Simulation summary

Rb₃MoO₅H [#5] | r²SCAN | self-trapping energy of the hole polaron: 0.84 eV | depth of the in-gap state of the self-trapped hole: 1.87 eV
Mn₁₆Ba₁₆O₄₁ [#12] | r2SCAN+U (remark: the magnetic order is undecided) | net magnetic moment μ: 0.8 Bohr magnetons per atom
GaTlF₄ [#62] | r2SCAN+rVV10 | volume per atom: 14 Å³ per atom
MgRbBO₃ [#198] | GW (G0W0@r2SCAN) | calculated energy band gap: 7.8 eV
CdMgRb₄O₄ [#23], start: r²SCAN | G0W0@r2SCAN | min. E_g^dir (G0W0, r2SCAN start): 4.11 eV | direct QP gap minus fundamental QP gap (G_0W_0 from r2SCAN): 0.11 eV
gallium-doped germanium with a dopant concentration of 10^20.35 cm⁻³, grown at 450 °C under a hydrogen partial pressure of 10^−3.5 bar | r2SCAN (remark: an upper limit) | log10(compensating charge concentration [cm^-3]): 12
Sn₄Ca₃Se₇ [#146] | the study of doping limits (r2SCAN+rVV10, against HSE06's band edges) | p-type pinning level E_pin − E_VBM: -0.50 eV | CBM energy minus n-type Fermi-level pinning energy: 0.87 eV
Hf₂P₃Se [#129] | r2SCAN+rVV10 | volume per atom: 18 Å³ per atom
Al₅Co₃Fe₂ [#166] | r²SCAN | volume per atom: 11 Å³ per atom
ScIr4In4 [R-3m] | r²SCAN | E_form: -0.4 eV/atom
Ni₂LaSi₂ [#139] | r²SCAN | E_form: -0.7 eV/atom
ReMn2Ir3 [P4/mmm], (001) surface | RPBE | RPBE adsorption energy of N: -1.20 eV | RPBE adsorption energy of O: -1.02 eV | RPBE adsorption energy difference E_ads(N) − E_ads(O): -0.19 eV
In₅Y₄Ba [#123] | GGA-PBE | net magnetic moment μ: 0.0 Bohr magnetons per atom
ZrBH [#166] | PBEsol, with faces that a learned potential relaxed and DFT didn't | E_form of a 5 nm particle from MLFF-relaxed slabs not re-relaxed in DFT: -0.702 eV/atom
PtGdGe [#62], (010) surface plane | RPBE | RPBE adsorption energy of N: -0.38 eV
Ru₃Sc₂La₂H₂ [#139] | r²SCAN | net magnetic moment μ: 0.0 Bohr magnetons per atom